Relaxed structures from a DFT study of these cases:
- tricarbonyl(trimethylenemethane)ruthenium adsorbed on a full inhibitor layer of 1-octanethiol (bound by OctSH → C8H17S* + ½ H2; 5.7 per nm²) on bare Ru(0001)
- the reaction Ru(tmm)(CO)3 → Ru(tmm)(CO)2* + CO* (Ru(tmm)(CO)3 = tricarbonyl(trimethylenemethane)ruthenium) at a full inhibitor layer of 1-octanethiol (bound by OctSH → C8H17S* + ½ H2; 5.7 per nm²) on bare Ru(0001)
- the reaction [C8H17S]* + Ru(tmm)(CO)3 → [C8H17S]Ru(tmm)(CO)2* + CO (Ru(tmm)(CO)3 = tricarbonyl(trimethylenemethane)ruthenium) at a full inhibitor layer of 1-octanethiol (bound by OctSH → C8H17S* + ½ H2; 5.7 per nm²) on bare Ru(0001)
- the reaction Ru(tmm)(CO)3 → C7H5O3Ru* + H* (by C-H scission; Ru(tmm)(CO)3 = tricarbonyl(trimethylenemethane)ruthenium) at a full inhibitor layer of 1-octanethiol (bound by OctSH → C8H17S* + ½ H2; 5.7 per nm²) on bare Ru(0001)
- tricarbonyl(trimethylenemethane)ruthenium adsorbed on a full inhibitor layer of 1-octanethiol (bound by OctSH → C8H17S* + ½ H2; 5.7 per nm²), less one molecule per cell, on bare Ru(0001)
- the reaction Ru(tmm)(CO)3 → Ru(tmm)(CO)2* + CO* (Ru(tmm)(CO)3 = tricarbonyl(trimethylenemethane)ruthenium) at a full inhibitor layer of 1-octanethiol (bound by OctSH → C8H17S* + ½ H2; 5.7 per nm²), less one molecule per cell, on bare Ru(0001)
- the reaction [C8H17S]* + Ru(tmm)(CO)3 → [C8H17S]Ru(tmm)(CO)2* + CO (Ru(tmm)(CO)3 = tricarbonyl(trimethylenemethane)ruthenium) at a full inhibitor layer of 1-octanethiol (bound by OctSH → C8H17S* + ½ H2; 5.7 per nm²), less one molecule per cell, on bare Ru(0001)
- the reaction Ru(tmm)(CO)3 → C7H5O3Ru* + H* (by C-H scission; Ru(tmm)(CO)3 = tricarbonyl(trimethylenemethane)ruthenium) at a full inhibitor layer of 1-octanethiol (bound by OctSH → C8H17S* + ½ H2; 5.7 per nm²), less one molecule per cell, on bare Ru(0001)

They can include metastable forms and reference structures, such as a clean host or a free molecule. Learned potentials proposed many of the starting structures, and made any amorphous part.

A slab (C64H136Ru100S8), relaxed in r2SCAN+rVV10 with the first 50 atoms held:
308
Lattice="13.485 0 0 -6.7425 11.6784 0 0 0 32.5" pbc="T T F"
Ru 0 1.557 6
Ru 2.697 1.557 6
Ru 5.394 1.557 6
Ru 8.091 1.557 6
Ru 10.788 1.557 6
Ru -1.349 3.893 6
Ru 1.348 3.893 6
Ru 4.045 3.893 6
Ru 6.742 3.893 6
Ru 9.439 3.893 6
Ru -2.697 6.229 6
Ru 0 6.229 6
Ru 2.697 6.229 6
Ru 5.394 6.229 6
Ru 8.091 6.229 6
Ru -4.046 8.564 6
Ru -1.349 8.564 6
Ru 1.348 8.564 6
Ru 4.045 8.564 6
Ru 6.742 8.564 6
Ru -5.394 10.9 6
Ru -2.697 10.9 6
Ru 0 10.9 6
Ru 2.697 10.9 6
Ru 5.394 10.9 6
Ru 1.348 0.779 8.126
Ru 4.045 0.779 8.126
Ru 6.742 0.779 8.126
Ru 9.439 0.779 8.126
Ru 12.136 0.779 8.126
Ru 0 3.114 8.126
Ru 2.697 3.114 8.126
Ru 5.394 3.114 8.126
Ru 8.091 3.114 8.126
Ru 10.788 3.114 8.126
Ru -1.349 5.45 8.126
Ru 1.348 5.45 8.126
Ru 4.045 5.45 8.126
Ru 6.742 5.45 8.126
Ru 9.439 5.45 8.126
Ru -2.697 7.786 8.126
Ru 0 7.786 8.126
Ru 2.697 7.786 8.126
Ru 5.394 7.786 8.126
Ru 8.091 7.786 8.126
Ru -4.046 10.121 8.126
Ru -1.349 10.121 8.126
Ru 1.348 10.121 8.126
Ru 4.045 10.121 8.126
Ru 6.742 10.121 8.126
Ru 0 1.549 10.248
Ru 5.4 1.547 10.238
Ru 2.696 1.561 10.231
Ru 8.087 1.56 10.237
Ru 10.794 1.552 10.247
Ru -1.351 3.902 10.243
Ru 9.436 3.894 10.242
Ru -2.692 6.233 10.247
Ru 0.004 6.236 10.241
Ru 8.089 6.233 10.233
Ru -4.05 8.572 10.249
Ru 4.045 8.568 10.242
Ru 6.735 8.56 10.249
Ru -2.71 10.905 10.229
Ru -0.009 10.905 10.236
Ru 2.708 10.908 10.23
Ru 5.398 10.893 10.23
Ru 1.361 3.894 10.265
Ru 4.038 3.882 10.25
Ru 6.747 3.907 10.25
Ru 2.69 6.245 10.281
Ru 5.408 6.23 10.256
Ru 1.35 8.544 10.275
Ru -1.331 8.56 10.266
Ru -5.405 10.895 10.251
Ru 1.345 0.734 12.344
Ru 4.054 0.774 12.299
Ru 6.73 0.794 12.331
Ru 9.452 0.76 12.309
Ru 12.146 0.782 12.328
Ru -0.015 3.079 12.3
Ru 2.699 3.13 12.334
Ru 5.392 3.147 12.299
Ru 8.109 3.122 12.309
Ru 10.791 3.139 12.307
Ru -1.38 5.432 12.307
Ru 1.39 5.423 12.342
Ru 4.038 5.431 12.278
Ru 9.43 5.453 12.314
Ru -2.739 7.798 12.321
Ru 5.423 7.797 12.326
Ru 8.075 7.819 12.334
Ru -4.054 10.12 12.285
Ru -1.372 10.141 12.313
Ru 1.345 10.136 12.285
Ru 4.059 10.148 12.305
Ru 6.776 10.144 12.283
Ru 6.709 5.438 12.358
Ru 2.739 7.799 12.352
Ru 0.001 7.806 12.559
S 8.152 1.592 14.034
S -0.04 6.022 14.016
S 9.399 6.997 14.024
S -0.01 9.615 14.04
S 2.721 1.411 14.061
S -1.271 2.28 14.101
S 4.207 8.703 14.083
S 5.869 4.318 14.274
H 3.751 5.67 14.406
C 4.4 5.094 15.097
H 8.336 4.105 15.48
H 3.785 4.267 15.463
H -3.305 11.302 15.475
H -0.192 0.736 15.562
H 6.567 10.136 15.553
C 3.035 0.613 15.709
H 9.921 3.396 15.685
H 4.105 10.454 15.69
H -0.596 11.146 15.71
C -0.757 1.648 15.765
C 8.281 2.015 15.834
C -0.222 6.352 15.819
H 5.667 6.655 15.779
C 9.467 6.741 15.831
C 4.531 9.451 15.761
C -0.142 10.154 15.793
H -0.778 7.289 15.88
H 1.88 10.807 15.857
H 4.911 1.614 15.981
H 0.965 2.899 15.975
H -3.366 5.872 15.959
H 1.768 7.115 15.986
C 8.896 3.379 16.075
H 8.454 6.462 16.132
H -2.611 8.331 16.071
H 2.061 0.498 16.191
H 7.251 1.985 16.203
H -0.853 5.548 16.207
C 4.881 6.017 16.198
H 6.428 8.512 16.199
C 5.975 9.508 16.231
H 8.853 1.211 16.302
H 11.799 1.383 16.283
H -0.849 9.49 16.296
C 3.981 1.452 16.542
C 0.055 2.663 16.542
H 1.597 5.452 16.517
C 1.108 6.433 16.536
H 4.061 6.683 16.486
H 3.93 8.865 16.461
H 1.641 9.214 16.535
C 1.203 10.214 16.481
H -0.513 3.596 16.619
C -3.488 7.936 16.596
H -4.228 8.743 16.602
H 3.541 2.445 16.688
H 6.106 4.519 17.154
C 5.393 5.301 17.44
C 8.866 3.76 17.563
H 8.616 4.821 17.661
C 5.985 10.049 17.664
H 5.626 11.086 17.661
H 7.34 0.119 17.808
H 10.978 4.058 17.815
H -1.932 11.561 17.776
C 4.271 0.83 17.904
H 0.942 1.221 17.885
C 0.404 2.175 17.945
H 4.555 4.787 17.931
H -5.408 10.57 17.896
C 1.089 10.819 17.876
H -2.448 6.646 17.959
H 6.955 6.678 17.96
C 0.924 6.91 17.973
C -3.119 7.515 18.014
H 0.42 7.885 17.966
H 3.103 11.58 17.952
H 8.052 3.222 18.067
H 2.152 3.411 18.174
H 2.919 7.677 18.195
H 5.244 9.485 18.249
H 5.998 2.05 18.322
H 10.439 2.456 18.293
C 10.165 3.52 18.322
H -1.55 8.95 18.349
H 3.322 0.571 18.393
C 6.046 6.266 18.42
H 7.671 8.949 18.438
C 7.308 9.984 18.418
H -0.523 1.964 18.495
H 0.244 6.23 18.502
H -4.021 7.16 18.53
H 0.429 10.197 18.496
H 5.381 7.125 18.582
C 2.429 10.98 18.578
C 1.237 3.176 18.733
C 2.227 7.029 18.749
H 2.912 10.001 18.681
C 5.061 1.76 18.815
H 0.682 4.12 18.812
H 2.715 6.047 18.805
H 4.498 2.693 18.946
C -2.452 8.589 18.859
H -3.114 9.457 18.955
H 7.023 4.761 19.61
H 8.574 0.942 19.831
C 10.071 4 19.766
H 9.664 5.02 19.771
C 6.396 5.647 19.764
C 7.14 10.492 19.847
H 6.784 11.53 19.821
C 2.294 11.631 19.947
H -1.369 4.619 19.959
H 5.968 0.253 20.054
H 11.056 0.685 20.087
H 2.192 1.771 20.057
C 1.604 2.696 20.129
H -1.419 7.188 20.118
C 2.038 7.591 20.149
H 1.55 8.572 20.081
C 5.366 1.161 20.179
H 5.478 5.283 20.244
H 8.026 6.975 20.218
C -2.077 8.06 20.236
H 9.34 3.384 20.308
H 4.044 8.341 20.339
H 6.337 9.916 20.327
H -4.287 10.989 20.261
H 3.292 4.009 20.39
H -1.669 2.991 20.535
C -2.09 4.004 20.515
H 4.427 0.834 20.647
H 1.594 11.044 20.559
C 10.355 0.094 20.692
H 0.688 2.431 20.673
H 7.016 2.464 20.654
C 7.107 6.614 20.7
H 1.345 6.95 20.712
H -2.984 7.684 20.729
H -0.493 9.456 20.657
C -5.101 10.414 20.721
H -4.75 9.375 20.771
H 4.077 10.785 20.807
C 2.379 3.73 20.933
H 6.481 7.504 20.853
C 3.34 7.731 20.923
H 1.783 4.649 21.006
H 3.811 6.744 21.026
C 6.082 2.121 21.12
C -1.402 9.078 21.143
H 5.472 3.023 21.255
H -2.057 9.946 21.271
H 9.742 1.735 21.928
C -2.209 4.543 21.935
H 8.078 5.112 21.886
H -2.683 5.53 21.9
C 7.46 6.003 22.048
H 1.044 0.292 22.074
C 10.193 0.744 22.059
H -0.18 5.282 22.073
C -5.35 10.933 22.132
H 12.243 1.425 22.239
H 2.709 9.347 22.186
H 7.025 0.623 22.327
H 3.396 2.377 22.258
C 2.752 3.261 22.333
C 3.161 8.354 22.3
H -0.363 7.65 22.363
C 6.391 1.503 22.476
H 10.6 3.901 22.514
H 6.543 5.647 22.533
H 9.114 7.324 22.51
C -1.04 8.5 22.505
H 5.193 9.072 22.503
C -0.865 4.647 22.642
H 4.355 4.69 22.63
H 7.313 10.363 22.58
H -3.302 11.445 22.623
H 9.475 0.165 22.653
H -0.396 3.666 22.742
C 11.503 0.868 22.821
H 5.461 1.131 22.921
H 1.849 2.932 22.858
H 2.442 7.76 22.877
H 7.997 2.856 23.02
C 8.185 6.974 22.968
H -1.944 8.088 22.972
H 0.507 9.934 22.993
C -4.126 10.856 23.033
H 5.186 11.562 23.029
C 3.451 4.346 23.141
C 4.471 8.47 23.064
H -3.776 9.825 23.134
H 4.92 7.485 23.222
H 7.571 7.856 23.171
H 2.799 5.214 23.27
C 7.065 2.469 23.44
C -0.4 9.516 23.438
H 6.421 3.326 23.649
H -0.961 5.078 23.641
H -1.08 10.347 23.64
H 11.372 1.385 23.774
H 8.44 6.514 23.925
H 4.335 8.939 24.041
H -4.338 11.238 24.034
H 3.742 3.993 24.132
H 7.303 1.987 24.39
H -0.123 9.067 24.394

A slab (C64H136Ru100S8), relaxed in r2SCAN+rVV10 with the first 50 atoms held:
308
Lattice="13.485 0 0 -6.7425 11.6784 0 0 0 32.5" pbc="T T F"
Ru 0 1.557 6
Ru 2.697 1.557 6
Ru 5.394 1.557 6
Ru 8.091 1.557 6
Ru 10.788 1.557 6
Ru -1.349 3.893 6
Ru 1.348 3.893 6
Ru 4.045 3.893 6
Ru 6.742 3.893 6
Ru 9.439 3.893 6
Ru -2.697 6.229 6
Ru 0 6.229 6
Ru 2.697 6.229 6
Ru 5.394 6.229 6
Ru 8.091 6.229 6
Ru -4.046 8.564 6
Ru -1.349 8.564 6
Ru 1.348 8.564 6
Ru 4.045 8.564 6
Ru 6.742 8.564 6
Ru -5.394 10.9 6
Ru -2.697 10.9 6
Ru 0 10.9 6
Ru 2.697 10.9 6
Ru 5.394 10.9 6
Ru 1.348 0.779 8.126
Ru 4.045 0.779 8.126
Ru 6.742 0.779 8.126
Ru 9.439 0.779 8.126
Ru 12.136 0.779 8.126
Ru 0 3.114 8.126
Ru 2.697 3.114 8.126
Ru 5.394 3.114 8.126
Ru 8.091 3.114 8.126
Ru 10.788 3.114 8.126
Ru -1.349 5.45 8.126
Ru 1.348 5.45 8.126
Ru 4.045 5.45 8.126
Ru 6.742 5.45 8.126
Ru 9.439 5.45 8.126
Ru -2.697 7.786 8.126
Ru 0 7.786 8.126
Ru 2.697 7.786 8.126
Ru 5.394 7.786 8.126
Ru 8.091 7.786 8.126
Ru -4.046 10.121 8.126
Ru -1.349 10.121 8.126
Ru 1.348 10.121 8.126
Ru 4.045 10.121 8.126
Ru 6.742 10.121 8.126
Ru 2.702 1.555 10.232
Ru 8.088 1.55 10.238
Ru 1.349 3.89 10.244
Ru 4.041 3.896 10.238
Ru 6.752 3.902 10.243
Ru 9.444 3.896 10.232
Ru -2.692 6.217 10.239
Ru -0.004 6.214 10.246
Ru 2.701 6.226 10.229
Ru 8.089 6.236 10.218
Ru 4.041 8.568 10.24
Ru -2.71 10.897 10.234
Ru -0.008 10.888 10.235
Ru 5.399 10.891 10.22
Ru 0.005 1.542 10.259
Ru 5.396 1.543 10.26
Ru 10.792 1.552 10.254
Ru -1.348 3.925 10.283
Ru 5.394 6.235 10.265
Ru -4.045 8.568 10.261
Ru -1.356 8.551 10.285
Ru 1.351 8.563 10.258
Ru 6.747 8.564 10.27
Ru -5.396 10.892 10.259
Ru 2.702 10.899 10.264
Ru 1.348 0.742 12.342
Ru 4.065 0.757 12.32
Ru 6.766 0.796 12.308
Ru 9.445 0.764 12.325
Ru 12.141 0.781 12.31
Ru 0.014 3.077 12.312
Ru 2.696 3.097 12.306
Ru 5.395 3.114 12.293
Ru 8.105 3.123 12.301
Ru 10.8 3.077 12.318
Ru 1.426 5.41 12.298
Ru 4.063 5.416 12.318
Ru 9.41 5.45 12.273
Ru 6.745 5.468 12.328
Ru -2.733 7.825 12.33
Ru 0.016 7.786 12.316
Ru 2.727 7.797 12.317
Ru 5.431 7.801 12.335
Ru 8.072 7.815 12.291
Ru -4.059 10.075 12.296
Ru -1.359 10.123 12.331
Ru 1.308 10.092 12.332
Ru 4.057 10.141 12.32
Ru 6.782 10.13 12.293
Ru -1.374 5.444 12.54
S 2.728 1.583 14.049
S 0.261 6.156 14.042
S 8.032 1.66 14.078
S 12.085 2.277 14.127
S 5.424 4.806 14.121
S -2.996 6.081 14.146
S 3.937 8.689 14.093
S -0.126 10.279 14.277
H 12.012 0.216 15.395
H 9.173 4.507 15.393
H -1.507 8.618 15.372
H 5.749 6.703 15.531
H 2.904 10.323 15.51
H 6.431 0.862 15.64
C 11.709 1.237 15.631
H 3.48 3.19 15.624
H -0.214 4.452 15.612
C 10.097 5.033 15.644
H 0.211 8.262 15.595
C -0.535 9.057 15.611
H 10.62 1.271 15.71
C 7.135 1.696 15.695
C 2.758 2.373 15.722
H 6.583 2.638 15.678
H 10.904 4.299 15.695
C 0.004 5.516 15.749
C 5.256 5.746 15.711
H 2.187 8.716 15.711
C 3.128 9.266 15.67
H 1.758 2.803 15.834
H 4.185 5.924 15.836
H -0.901 6.02 16.096
H 2.029 5.187 16.42
H 4.134 1.066 16.72
H 6.908 4.807 16.724
C 1.136 5.739 16.733
H 2.455 0.555 16.83
H 8.629 0.643 16.816
H -0.009 1.606 16.791
H 1.413 6.799 16.767
H 4.909 9.569 16.84
C 3.111 1.434 16.857
C 8.049 1.571 16.895
C 12.395 1.769 16.871
H 8.775 2.394 16.906
H -1.24 2.853 16.943
C 5.841 5.002 16.894
C 9.989 5.857 16.912
H 9.088 6.48 16.878
C 3.964 9.018 16.906
C -0.536 9.801 16.933
H -1.291 10.596 16.899
H 5.355 4.022 16.983
H -2.652 6.553 16.974
H 4.226 7.958 16.964
H 0.432 10.303 17.058
H 11.911 0.021 18.043
C 11.854 1.112 18.137
H 0.501 4.196 18.092
H 10.825 4.27 18.101
C 0.664 5.28 18.113
H 6.192 6.727 18.144
H -0.082 8.072 18.139
H -1.794 8.461 18.065
C -0.795 8.908 18.141
H 2.978 10.486 18.147
H 6.549 0.719 18.178
H 10.789 1.356 18.229
C 7.248 1.563 18.195
C 2.978 2.137 18.207
H 6.632 2.468 18.247
H 3.593 3.047 18.209
H 9.076 4.36 18.176
C 9.984 4.976 18.159
C 5.645 5.777 18.194
H 2.227 8.901 18.167
C 3.2 9.411 18.168
H 1.941 2.474 18.334
H -0.324 5.723 18.304
H 4.584 6.043 18.287
H 2.555 5.164 19.161
H 2.829 0.304 19.321
H 4.433 1.014 19.327
C 1.569 5.632 19.285
H 1.741 6.717 19.304
H 8.739 0.571 19.392
H 0.126 1.17 19.384
C 3.366 1.26 19.391
C 8.117 1.475 19.442
C 12.581 1.548 19.403
H -0.826 2.644 19.419
H 7.119 4.711 19.358
C 6.062 5.001 19.435
H -2.479 6.386 19.411
H 4.184 7.995 19.449
H 8.817 2.321 19.458
H 5.494 4.062 19.476
C 10.1 5.767 19.454
H 9.258 6.467 19.541
C 3.938 9.063 19.453
H 4.899 9.593 19.484
C -0.669 9.671 19.453
H 0.325 10.135 19.501
H -1.39 10.498 19.46
H 0.88 4.091 20.613
H 10.951 4.131 20.565
C 0.947 5.186 20.602
H -0.09 5.548 20.643
H 4.981 11.675 20.625
H 6.644 0.592 20.736
C 11.878 1.082 20.67
C 7.312 1.462 20.735
H 10.877 1.527 20.703
C 3.07 1.895 20.745
C 10.158 4.882 20.692
C 5.836 5.771 20.729
H 6.421 6.698 20.708
H -0.192 7.957 20.663
H -1.893 8.384 20.669
C -0.883 8.811 20.69
H 2.176 8.844 20.662
C 3.132 9.383 20.704
H 2.874 10.45 20.711
H 1.999 2.131 20.802
H 6.662 2.345 20.765
H 3.598 2.855 20.822
H 9.221 4.317 20.779
H 4.783 6.077 20.781
H -3.715 11.666 21.713
H 2.725 5.336 21.817
H 4.532 0.862 21.938
C 3.442 0.984 21.911
H 5.6 4.017 21.929
H 7.231 4.659 21.938
C 1.676 5.659 21.851
H -2.106 6.162 21.915
H 1.698 6.757 21.866
H 8.808 0.531 21.971
H 0.108 0.916 21.96
C 8.181 1.431 21.986
C 12.623 1.43 21.951
H 8.878 2.28 21.966
H -0.636 2.506 21.961
C 6.172 4.951 21.969
C -3.078 5.656 21.98
H 4.106 7.962 21.995
C 3.85 9.028 21.999
C -0.685 9.579 21.989
H 4.806 9.568 22.047
H 0.326 10.007 22.008
H -1.374 10.431 22.013
H 9.66 6.455 22.077
H 6.599 7.652 22.81
H 3.508 3.556 23.084
H 11.096 3.956 23.094
C 1.023 5.144 23.129
H -0.051 5.366 23.089
H 11.612 -0.001 23.196
C 11.838 1.072 23.207
H 1.87 1.632 23.223
H 10.869 1.58 23.172
H 1.101 4.051 23.153
C 10.378 4.776 23.222
H -0.236 7.857 23.192
H -1.92 8.331 23.226
C -0.899 8.73 23.235
H 2.085 8.781 23.191
C 3.026 9.341 23.24
H 2.745 10.401 23.224
H 6.654 0.65 23.281
C 2.95 1.462 23.275
C 7.381 1.471 23.281
H 6.795 2.397 23.301
H 9.391 4.302 23.301
C 5.882 5.652 23.293
H 4.826 5.949 23.313
H 7.82 6.588 23.512
C 6.764 6.867 23.551
C 3.638 2.723 23.778
H 4.71 2.559 23.9
H 3.096 0.66 24.007
H 6.009 4.934 24.11
C 1.621 5.734 24.398
H 1.487 6.819 24.428
H 8.834 0.468 24.546
C 8.244 1.389 24.533
C 12.558 1.435 24.497
H -0.687 2.503 24.524
C -2.796 5.531 24.507
H 2.693 5.535 24.456
H -1.8 5.978 24.47
H 6.568 7.3 24.533
C 3.748 9.019 24.54
C -0.659 9.5 24.526
H 0.012 0.885 24.595
H 8.946 2.226 24.583
H 4.005 7.959 24.59
H 4.679 9.588 24.622
H 0.361 9.892 24.565
H -1.339 10.353 24.602
H 3.235 3.038 24.743
H -3.511 6.342 24.671
H 1.156 5.317 25.293
H 11.947 1.21 25.374
H 7.637 1.408 25.44
H 10.651 4.873 25.378
H -0.811 8.872 25.406
H 3.134 9.255 25.412
